Au4La2Ge3Sb (space group P-4m2); r2SCAN; L* (CIELAB colour): 79; CIELAB a* (+ red, − green): -1; yellowness (b*): 1; C*: 1
SrMnBi2 (space group I4/mmm); r2SCAN+rVV10; L* (CIELAB colour): 66; CIELAB a* (+ red, − green): -1; yellowness (b*): -4; C*: 4
InMg2Ba (space group P4/nmm); r2SCAN; L* (CIELAB colour): 83; CIELAB a* (+ red, − green): 1; yellowness (b*): 5; C*: 6
Al5Zn2Ag4 (space group C2/m); r2SCAN; L* (CIELAB colour): 87; CIELAB a* (+ red, − green): 0.00; yellowness (b*): -3; C*: 3
Ir2RhTi3 (space group Cmmm); r2SCAN; L* (CIELAB colour): 78; CIELAB a* (+ red, − green): 0.00; yellowness (b*): 1; C*: 1
TaPd5Al4 (space group P4/mmm); r2SCAN; L* (CIELAB colour): 77; CIELAB a* (+ red, − green): 6; yellowness (b*): 25; C*: 26
Au4SrBa4 (space group C2/m); r2SCAN; L* (CIELAB colour): 88; CIELAB a* (+ red, − green): -5; yellowness (b*): 2; C*: 5
Au4Ge (space group Cmmm); r2SCAN; L* (CIELAB colour): 83; CIELAB a* (+ red, − green): 2; yellowness (b*): 5; C*: 5
IrNb2Ti2 (space group I4/mmm); r2SCAN; L* (CIELAB colour): 83; CIELAB a* (+ red, − green): 1; yellowness (b*): 6; C*: 6
YNiZn3 (space group P21/m); r2SCAN; L* (CIELAB colour): 83; CIELAB a* (+ red, − green): 2; yellowness (b*): 5; C*: 5
NbGeSb (space group P4/nmm); r2SCAN; L* (CIELAB colour): 76; CIELAB a* (+ red, − green): -1; yellowness (b*): -3; C*: 3
Nb2MoIr (space group P4/mmm); r2SCAN; L* (CIELAB colour): 84; CIELAB a* (+ red, − green): 2; yellowness (b*): 5; C*: 6
SnRh6Tc (space group P4/mmm); r2SCAN; L* (CIELAB colour): 88; CIELAB a* (+ red, − green): 1; yellowness (b*): 0.00; C*: 1
Ga2Zn3Rh2 (space group C2/m); r2SCAN; L* (CIELAB colour): 73; CIELAB a* (+ red, − green): 1; yellowness (b*): -2; C*: 2
Sr2CaSn9 (space group P4/mmm); r2SCAN; L* (CIELAB colour): 93; CIELAB a* (+ red, − green): -1; yellowness (b*): 2; C*: 3
AuW4Ta5 (space group P4/mmm); r2SCAN; L* (CIELAB colour): 78; CIELAB a* (+ red, − green): 2; yellowness (b*): 6; C*: 6
NiTiZr (space group Pnma); r2SCAN; L* (CIELAB colour): 77; CIELAB a* (+ red, − green): 1; yellowness (b*): -1; C*: 2
Ga4Y (space group Imma); r2SCAN; L* (CIELAB colour): 89; CIELAB a* (+ red, − green): 0.00; yellowness (b*): 1; C*: 1
In2Zn4Zr3 (space group C2/m); r2SCAN; L* (CIELAB colour): 74; CIELAB a* (+ red, − green): 2; yellowness (b*): 6; C*: 6
La3Sb2Te (space group Immm); r2SCAN+rVV10; L* (CIELAB colour): 65; CIELAB a* (+ red, − green): -1; yellowness (b*): -1; C*: 1
CuPd3Sr2 (space group P6_3/mmc); r2SCAN; L* (CIELAB colour): 77; CIELAB a* (+ red, − green): 2; yellowness (b*): 3; C*: 4
ZnNi4La2Ge3 (space group P-4m2); r2SCAN; L* (CIELAB colour): 76; CIELAB a* (+ red, − green): 3; yellowness (b*): 8; C*: 9
Sc4Ag2InGa (space group R-3m); r2SCAN; L* (CIELAB colour): 73; CIELAB a* (+ red, − green): 2; yellowness (b*): 3; C*: 4
ZnRh9Ti2 (space group P4/mmm); r2SCAN; L* (CIELAB colour): 85; CIELAB a* (+ red, − green): 3; yellowness (b*): 1; C*: 3
InRu4Sc3 (space group R-3m); r2SCAN; L* (CIELAB colour): 69; CIELAB a* (+ red, − green): -1; yellowness (b*): -4; C*: 4
Rh5Y2As2 (space group P4/mmm); r2SCAN; L* (CIELAB colour): 80; CIELAB a* (+ red, − green): 5; yellowness (b*): 2; C*: 6
SnSc3Te2 (space group C2/m); r2SCAN+rVV10; L* (CIELAB colour): 69; CIELAB a* (+ red, − green): 2; yellowness (b*): 2; C*: 3
AgNi5Sc6 (space group Cmmm); r2SCAN; L* (CIELAB colour): 66; CIELAB a* (+ red, − green): 4; yellowness (b*): -4; C*: 5
Pd15PtIn4 (space group P4/mmm); r2SCAN; L* (CIELAB colour): 84; CIELAB a* (+ red, − green): -3; yellowness (b*): 2; C*: 4
GaPd2LaGe (space group P4/nmm); r2SCAN; L* (CIELAB colour): 77; CIELAB a* (+ red, − green): 2; yellowness (b*): 9; C*: 10
Al4CuRh3La2 (space group P-4m2); r2SCAN; L* (CIELAB colour): 79; CIELAB a* (+ red, − green): -2; yellowness (b*): -3; C*: 4
Y5CS5 (space group C2/m); r2SCAN; L* (CIELAB colour): 54; CIELAB a* (+ red, − green): -4; yellowness (b*): 7; C*: 8